Simulation summary

OH-terminated α-cristobalite SiO<sub>2</sub>(101) with 4.9 OH nm⁻² as single silanols, reaction Sn-O-H* + AlMe3 → Sn-O-AlMe2* + CH4 (next cycle's ligand exchange; following O-H* + SnCl4 → O-SnCl3* + HCl and then O-SnCl3* + H2O → O-SnCl2(OH)* + HCl and then O-SnCl2(OH)* + H2O → O-SnCl(OH)2* + HCl and then O-SnCl(OH)2* + H2O → O-Sn(OH)3* + HCl; the grafted Sn is bonded to one O and one OH of the surface), 1.63 nm² surface cell by HSE06-D3(BJ)//r2SCAN+rVV10 (remark: r2SCAN+rVV10 missed its lab check on barriers; the starting surface has a lower form) → activation barrier (from the adsorbed state) 0.61 eV, transition-state energy (relative to the separated reactants) -0.75 eV, reverse barrier (from the adsorbed products) 1.89 eV
initially bare Mo(110), then modified (added H: 28.6 per nm²), recoil ejection of H from the surface, kick along the outward normal to the H atom, which has 1 H-Mo bond to the surface and is outermost, 0.84 nm² cell at 0 K by DFT-r2SCAN (remark: this method missed its lab check on differences between elements' cohesive energies) → frozen-atom removal energy (to take neutral H far away with every atom frozen) 2.72 eV
gallium nitride (GaN), zinc–indium defect pair (Zn<sub>Ga</sub>–In<sub>Ga</sub>), charge 0, spin 1/2, about Cs symmetry, nucleus: Ga with 4 N at 1.93 to 1.96 Å, 5.04 Å from the atom with the most spin, mean of 2 alike by DFT-HSE06 (remark: the isotropic part lacks core polarization) → principal ⁶⁹Ga hyperfine value (smallest in size) -11.7 MHz, principal ⁶⁹Ga hyperfine value (middle in size) -18.5 MHz, principal ⁶⁹Ga hyperfine value (largest in size) -18.7 MHz
a-InGaO (In:Ga = 1:2), O atom (bonded to 2 In and 2 Ga; 3.35 Å from the defect) at an O vacancy (charge +2; the missing O was bonded to 1 In and 2 Ga; nearest metals Ga at 2.1 Å, In at 2.1 Å, Ga at 2.2 Å, Ga at 2.6 Å and Ga at 3.4 Å) by LAK on r2SCAN geometries (remark: such values missed their lab check; a learned potential made the glass) → quadrupole coupling C_Q of ¹⁷O -3.60 MHz
a-GaZnO (Ga:Zn = 1:5), O atom (bonded to 3 Zn; 2.98 Å from the defect) at an O vacancy holding one H (charge -1; as H on metal; the missing O was bonded to 5 Zn; nearest metals Zn at 2.0 Å, Zn at 2.0 Å, Zn at 2.2 Å, Zn at 2.4 Å and Zn at 2.5 Å) by HSE06 on r2SCAN geometries (remark: such values missed their lab check; a learned potential made the glass; it may ionize in a larger cell; metals trap two of the electrons, and in HSE06 such forms are almost never as stable as charge +1) → quadrupole coupling C_Q of ¹⁷O 3.52 MHz
rutile-phase GeO<sub>2</sub> (space group P42/mnm) with 6.25% of the Ge atoms replaced by Nb (2.2×10²¹ cm⁻³), periodic charge-neutral doping, pristine r2SCAN lattice constants, SOC not included by DFT-r2SCAN (remark: not checked against measurements) → theoretical band gap of the undoped host 2.453 eV
amorphous phase of In-Ga-Zn-O with 4:1:1 cation stoichiometry, O atom (neighbours In at 2.10 Å (which has 6 O), In at 2.22 Å (6 O), In at 2.24 Å (6 O), In at 2.30 Å (5 O); 2.74 Å from the defect) at an O vacancy holding one H (charge -1; as H on metal; the missing O was bonded to 4 In; nearest metals In at 1.9 Å, In at 1.9 Å, In at 2.2 Å, In at 2.7 Å and In at 3.9 Å) by HSE06 on r2SCAN geometries (remark: such values missed their lab check; a learned potential made the glass; it may ionize in a larger cell; metals trap two of the electrons, and in HSE06 such forms are almost never as stable as charge +1) → quadrupole coupling C_Q of ¹⁷O -3.09 MHz, field-gradient asymmetry η 0.48
corundum (aluminum oxide), gallium–chlorine defect pair (Ga<sub>Al</sub>–Cl<sub>O</sub>), most stable configuration of each charge state by DFT-HSE06 (remark: not checked against measurements) → transition level above valence band (+1/-1) 6.65 eV, pressure coefficient of the transition level's height above the valence band (+1/-1) 33 meV/GPa, pressure coefficient of the transition level's depth below the conduction band (+1/-1) 18 meV/GPa
bare TiN(100), surface Ti atom (bonded to 5 N, and to Cl of the adsorbate; level with the adsorbate-free surface's top heavy atom; one of 4 alike) beside intact adsorbed WCl5, coverage 0.86 per nm² by r2SCAN ΔSCF on r2SCAN+rVV10 geometries (remark: its lab check passed, but had no case like this; its calibration, in a metal, may not carry over) → core-level Ti 2p3/2 binding energy (from the Fermi level, calibrated to one measured line) 454.93 eV
non-crystalline In<sub>2</sub>O<sub>3</sub>, O atom (bonded to 3 In; 3.57 Å from the defect) at interstitial H (charge +1; as a hydroxyl; nearest metals In at 2.6 Å, In at 2.7 Å, In at 3.1 Å, In at 3.3 Å and In at 3.4 Å) by HSE06 on r2SCAN geometries (remark: such values missed their lab check; a learned potential made the glass; includes a lasting rearrangement of the glass) → quadrupole coupling C_Q of ¹⁷O -3.68 MHz
diamond-cubic Ge [Fd-3m], S on Ge's site next to interstitial F, net spin 1 μB at charge 0 and 0 μB at charge -1 by DFT-HSE06 (remark: one charge is never the lowest (negative U); it has rearranged away from the named sites; from an extrapolated curve; such values missed their lab check) → relaxation energy (charge -1, from the geometry of charge 0) 0.44 eV
In3AlAs4 [P-43m], Mn on Al's site, an ordered alloy, in the growth that favours it most, with chemical potentials relative to the elements of -1.04 eV for Mn and -1.22 eV for Al by r2SCAN+rVV10 with HSE06 band edges (remark: not checked against measurements) → formation energy with Fermi level at valence band top (charge -1) 1.34 eV, formation energy with Fermi level in mid gap 0.82 eV
O<sub>3</sub> on fluorinated MgO(111) (13.1 bridging F/nm²), molecularly adsorbed at 1.09 per nm² by r2SCAN+rVV10 → net Bader charge on the adsorbate 0.00 e, vacuum level shift on adsorption 0.00 eV
a-InZnO (In:Zn = 1:5), O atom (bonded to 1 In and 3 Zn; 3.54 Å from the defect) at an O vacancy holding one H (charge +1; as H on metal; the missing O was bonded to 2 In and 2 Zn; nearest metals Zn at 2.0 Å, Zn at 2.0 Å, In at 2.2 Å, In at 2.9 Å and Zn at 3.2 Å) by LAK on r2SCAN geometries (remark: such values missed their lab check; a learned potential made the glass; the sign means little, as η is near 1) → quadrupole coupling C_Q of ¹⁷O -2.17 MHz
aqueous cleavage of the Si-F bond of Si(SiH3)3-F (a cluster model of silicon after a halogen's etch) by HO2⁻ (keeping its O-O bond), associative attack at 1 molar etchant, with 3 more water molecules included explicitly by DLPNO-CCSD(T)/CBS//B3LYP-D4 plus ωB97M-V/SMD solvation (remark: this method missed its lab check; another of the molecules may react from a side branch more easily) → Gibbs energy barrier at 25 °C (largest rise from the reactants or any minimum reached first) 40.2 kJ/mol
the reaction CH3C(CH2)NCCH3* → CH3CNC(CH2)CH2* + H* on Co/Si-terminated CoSi2(110) by r2SCAN+rVV10//rev-vdW-DF2 (remark: the same calculation in rev-vdW-DF2 missed its lab check; the surface itself rearranges) → activation barrier from the adsorbed reactant 0.45 eV
reaction Ru(C6H6)(chd)* → Ru(cyclo[CH2CHCHCHCHCH])(C6H6)* + H* on Ru(10-11), chd: 1,3-cyclohexadiene by rev-vdW-DF2 (remark: this method missed its lab check) → activation barrier from the adsorbed reactant 0.82 eV, energy of the transition state relative to the gas-phase reactant -1.14 eV
Cu substituting for Ta at the (10-12) twin boundary in WC-type TaN, one solute atom per 0.69 nm² by RPBE (remark: not checked against measurements) → Rice-Wang change in the work of separation per solute atom (negative if embrittling) (solute left where the cleavage finds it) 0.77 eV
the reaction Pt(CH2CHCH2)2* → Pt(CH2CHCH2)(CH2CHCH)* + H* on Si-terminated PtSi(011) (axes b < a < c) precovered with 2.5 H per nm², 1.58 nm² cell by rev-vdW-DF2 (remark: this method missed its lab check on clean surfaces' barriers; the barrier may be too low, as DFT didn't follow the whole path) → activation barrier from the adsorbed reactant 0.90 eV, energy of the transition state relative to the gas-phase reactant -2.86 eV, energy of the transition state less that on the clean surface, both relative to the gas 0.05 eV
chlorinated monoclinic HfO2(-111), with 9.2 Cl per nm², reaction Hf* + 4 Cl* + 3 CH3COOH(g) → Hf vacancy + HfCl(CH3COO)3(g) + 3 HCl(g) at a top Hf atom (originally bonded to 4 O and 3 Cl), 1.31 nm² cell by RPBE//r2SCAN+rVV10 (remark: r2SCAN+rVV10 missed its lab check on which materials etch; includes the strain of a crowded layer; may include a rearrangement of the surface) → overall reaction energy per atom removed -2.12 eV
protolysis of Sb(N(CH<sub>3</sub>)<sub>2</sub>)3 by N<sub>2</sub>H<sub>4</sub> in the gas phase, giving Sb(N(CH<sub>3</sub>)<sub>2</sub>)2(NH<sub>2</sub>NH) and HN(CH<sub>3</sub>)<sub>2</sub> by transition-state theory with Eckart tunneling on ωB97M-V//ωB97X-D3(BJ) (remark: this method missed its lab check on rates; part of the path wasn't followed, so the barrier may be higher) → log10 of the rate constant in cm³ molecule⁻¹ s⁻¹ (100 °C, high-pressure limit) -24.1, log10 of the rate constant in cm³ molecule⁻¹ s⁻¹ (200 °C, high-pressure limit) -22.2, log10 of the rate constant in cm³ molecule⁻¹ s⁻¹ (300 °C, high-pressure limit) -20.9, log10 of the rate constant in cm³ molecule⁻¹ s⁻¹ (400 °C, high-pressure limit) -19.9
abstraction SnCl<sub>2</sub>(g) + GeH<sub>3</sub>(g) → SnCl(g) + GeH<sub>3</sub>Cl(g) by ωB97X-D3(BJ) → reaction entropy at 298 K and 1 bar -17.3 J/(mol K), zero-point contribution to the reaction enthalpy 9.0 kJ/mol
a-InZnO (In:Zn = 2:1), 48 In atoms, undefected host, quenched structure no. 4 by DFT-r2SCAN (remark: such values missed their lab check, which had only other elements; a learned potential made the glass) → mean size of the quadrupole coupling C_Q of ¹¹⁵In (over all) 202 MHz, mean size of the quadrupole coupling C_Q of ¹¹⁵In (over the 25 bonded to 5 O) 224 MHz, mean size of the quadrupole coupling C_Q of ¹¹⁵In (over the 20 bonded to 6 O) 174 MHz
beta-gallium(III) oxide, bismuth substituting for gallium (Bi<sub>Ga</sub>), neutral defect on the octahedrally coordinated Ga site, orientation-averaged by HSE06 (partly with r2SCAN force constants) + T-matrix and Boltzmann transport (remark: the same calculation in r2SCAN missed its lab check) → lattice thermal conductivity at 300 K (1e17 defects/cm³) 16.2 W/(m K), lattice thermal conductivity at 300 K (1e18 defects/cm³) 16.1 W/(m K), lattice thermal conductivity at 300 K (1e19 defects/cm³) 15.0 W/(m K), lattice thermal conductivity at 300 K (1e20 defects/cm³) 11.0 W/(m K), lattice thermal conductivity at 300 K (1e21 defects/cm³) 5.31 W/(m K)